DFT results

the gas-phase silylation RhCl3 + Si2Cl6 → Rh(SiCl3)Cl2 + SiCl4 by ωB97X-D3(BJ) → Si-Cl distance (new bond, second product) 2.02 Å, Mayer bond order between the newly bonded Si and Cl atoms in the second product 1.25, q(Si) (Hirshfeld, second product) 0.34 e
reaction of SiH₂Cl₂ with PH₃ to form PH₂SiH₂Cl and HCl in the gas phase by ωB97X-D3(BJ) → bond length r(Si–Cl) (reactant 1, reacting bond) 2.04 Å, BO_Mayer(Si–Cl) of the reacting bond in reactant 1 1.18, atomic charge of Si in the first reactant from Hirshfeld population analysis 0.35 e, d(H–P) of the reacting bond in the second reactant 1.42 Å, MBO of the reacting H–P bond in reactant 2 0.98
reaction of SiCl₃I with HI to form SiCl₂I₂ and HCl in the gas phase by ωB97X-D3(BJ) → bond length r(Si–Cl) (reactant 1, reacting bond) 2.02 Å, BO_Mayer(Si–Cl) of the reacting bond in reactant 1 1.25, atomic charge of Si in the first reactant from Hirshfeld population analysis 0.29 e, d(H–I) of the reacting bond in the second reactant 1.61 Å, MBO of the reacting H–I bond in reactant 2 0.99
reaction of Ni(acac)2 with SiCl₄ in the gas phase to give Ni(acac)Cl and SiCl₃OC(CH₃)(CHC(CH₃)(O)), acac: acetylacetonate by ωB97X-D3(BJ) → d(Si–Cl) of the reacting bond in the second reactant 2.02 Å, MBO of the reacting Si–Cl bond in reactant 2 1.25, Hirshfeld charge on Si in the second reactant 0.34 e